DFT results

PET-MAD-S 1.6 (machine-learned potential) predicts that ordered Hf0.8Ti0.2N in I4/mmm, #139 has a bulk modulus B of 230 GPa. DFT (PBEsol) predicts that the (11-20) As1 Hg2 I1 surface in R3m, #160 (9.0 Å thick film) has an E_surf of 0.10 J m-2. DFT (PBE) gives the (11-20) Ga1 Mg1 O4 Sc1 surface in R3m, #160 (8.3 Å thick film) an average nearest-neighbor distance ⟨dNN⟩ of 1.956 Å, a vertical distance between the film's topmost and bottommost nuclei of 6.971 Å and a min. internuclear distance of 1.867 Å. DFT (PBEsol) gives Cd1 Sb2 Sn1 in P3m1, #156 a minimum optical phonon frequency ω_min at the Γ point (imaginary modes negative) of 23.07 cm⁻¹. rev-vdW-DF2 predicts that substitutional In on the Hf site in Hf1 Se2 Te2 Zr1 in P-3m1, #164 (1 of 4 replaced) has an energy of substitution of 2.71 eV. DFT (PBE) predicts that the (11-20) surface of In2NP in P3m1 (3.9 Å film) has a calculated Eg (direct) of 1.617 eV. r²SCAN+D3(BJ) gives substitutional I on the Te site in 1T-platinum ditelluride (1 of 18 replaced) a lattice constant a of 4.039 Å, a lattice constant c of 5.358 Å, a mean distance between the dopant and its 3 nearest neighbours of 2.853 Å and a volumetric strain based on volume per atom of 1.369 %. DFT (LDA) predicts that a (110) film of Hf1 S4 Sn1 (thickness ≈ 8 Å, indexed as {100} in the underlying cubic cell, Se substituted for the outermost S) has a calculated VBM–CBM gap of 0.66 eV. PBE0@PBE gives substitutional Ag on the Si site in SiO2 (silicon dioxide) in P6_322, #182 (1 of 12 replaced) (remark: doubtful: the cell's symmetry or starting geometry may have kept it from a lower structure) a calculated largest spacing between adjacent energy levels near the Fermi level of 4.744 eV, a calculated energy of the lowest unoccupied state relative to the highest occupied state of 1.926 eV and a maximum local spin moment of 0.852 Bohr magnetons. Experiment gives undoped SiO2 (amorphous, fused silica) a band gap of 8.9 eV. DFT (PBE) predicts that Al1 Ru1 Sc2 in P4/mmm, #123 has an electronic DOS in a window of about ±0.4 eV centered on the Fermi energy of 0.503 states/eV per atom, a Hill shear modulus of 59.50 GPa, an E_VRH of 151.2 GPa, a Voigt-Reuss-Hill Poisson ratio ν_VRH of 0.271, a longitudinal wave velocity of the polycrystalline aggregate of 6.107 km s⁻¹ and a transverse sound velocity vt of the polycrystalline aggregate of 3.425 km s⁻¹. DFT (PBEsol) gives the (11-20) ordered Cd0.2Zn0.8S surface in R3m, #160 (3.8 Å thick film) a conduction band minimum below the vacuum level of 3.50 eV. DFT (PBE) gives a neutral Sc vacancy (site 2 of 3) in In2 N7 Sc5 in C2/m, #12 (supercell of 42 atoms) (remark: doubtful: the moment doesn't fit the electron count, so bands are partly filled on this k-mesh) a total spin moment per cell of 0.628 Bohr magnetons and a maximum local spin moment of 0.052 Bohr magnetons. DFT (PBEsol) gives the (11-20) As3 Ga2 In3 P2 surface in R3m, #160 (4.1 Å thick film) an E_surf of 0.49 J m-2. mBJ gives Ga1 In1 O6 Sc2 in Cm, #8 an electron effective mass of 0.54 m_e. DFT (PBE) gives the (100) surface of FeSbAs in Pmn21 (4.5 Å film) (remark: doubtful) an electronic DOS in a window of about ±0.2 eV centered on the Fermi energy of 1.242 states/eV per atom. DFT (PBE) gives the (100) α-PbO2-type germania surface in Pbcn, #60 (4.4 Å thick film) a valence band maximum below the vacuum level of 8.05 eV.